Computed values

HSE06 run on ZrNb2Pt in Ama2 (remark: doubtful: it includes the strain energy of another functional's geometry) finished: energy relative to the composition-weighted average of Nb3Pt and Zr3Pt in their Pm-3n forms = -10.08 meV/atom